compound & case & functional & Ge-Se Wiberg bond order (bond to the leaving group) & intrinsic atomic orbital charge on the central Ge [e] & intrinsic atomic orbital charge on the leaving Se [e] \\
\hline
intermediate in the aqueous oxidation of the Ge-Se bond of GeH2(OH)-SeGeH3 (a cluster model of GeSe) by Br2 & 3 further explicit waters, etchant at 1 mol/L, multistep oxidation; at this point: with the bond whole & ωB97M-V/SMD//B3LYP-D4 & 0.80 & 0.91 & 0.04 \\